compound, system, method, remark, result
H/Si(100)-(2×1) with H-Si-Si-H dimers, "etch step F2(g) → F (on a further Si) + F (on the site's neighbour Si), with none of the surface's bonds parted (the first reaction of F2 near the Si-Si back bond of (*Si)2(*SiH)SiH; doped with P; P in place of a subsurface Si, two bonds from the site), 1.18 nm² surface cell", HSE06-D3(BJ)//r²SCAN+rVV10, "for very heavy doping, and the dopant's effect is uncertain by about 0.1 eV; its electronic state is in doubt; its k-points omit Γ, so the gap may be too wide", computed thin-slab band gap including surface states with the products adsorbed 0.30 eV
β-Si3N4(10-10) surface with 4.5 NH2 groups and 4.5 NH groups per nm², "etch step (*N)3SiF + HF(g) + NH3(g) → (*N)2SiF2 + *NH + NH3(g) (HF breaking the Si-N back bond, with NH3 as the proton's relay), 1.32 nm² surface cell", HSE06-D3(BJ)//r²SCAN+rVV10, -, "computed initial thin-slab band gap including surface states 4.85 eV; E_HOMO (slab, before reaction, vs. vacuum) -5.67 eV; E_LUMO − E_vac of the slab before reaction -0.82 eV; computed thin-slab band gap including surface states after the reaction step and removal of any gaseous product 4.78 eV; vacuum-aligned highest occupied level of the product slab, free of gaseous products -5.60 eV; position of the slab's lowest empty electronic level after the step and loss of any gaseous product (vacuum level set to zero) -0.82 eV"
α-cristobalite SiO2(101) with 4.9 NH2 per nm², "etch step (*O)2Si(OH)2 + H2O(g) → (*O)Si(OH)3 + *OH (H2O breaking the Si-O back bond; once the site has reacted with 1 H2O), 1.63 nm² surface cell", HSE06-D3(BJ)//r²SCAN+rVV10, "the surface is metastable, as it has a lower form", "computed initial thin-slab band gap including surface states 6.25 eV; E_HOMO (slab, before reaction, vs. vacuum) -7.06 eV; E_LUMO − E_vac of the slab before reaction -0.82 eV; computed band gap of the thin slab at the transition state, including surface states 6.22 eV; computed thin-slab band gap including surface states with the products adsorbed 5.71 eV"